Computed values

Crystal; Symmetry; System; Method; Result
Ge₃C; P3̄m1; -; LDA; V/N 16.9 Å3/atom
RbLi₂AsBr₆; R3̄; -; LDA; directional harmonic mean hole mass ⟨1/mh*⟩⁻¹ 1.832 m₀
Sn3Si7; R3m; on the lattice of Ge3Si7; r²SCAN; minimum optical phonon frequency ω_min at the Γ point (imaginary modes negative) 27.66 cm⁻¹
ordered Ga₀.₅Al₀.₅N; Pmc2₁; (001) biaxial strain, ε = -1%; HSE; V/N 10.7 Å3/atom